ZrVSb in I4/mmm | PBEsol (remark: without LO-TO splitting) | highest phonon wavenumber at q = 0 (without LO–TO splitting) 293 cm⁻¹